Computed values

La5 Li1 S8 (I-4, no. 82)
functional: GGA-PBEsol
hole mass (harmonic mean over directions): 0.948 m_e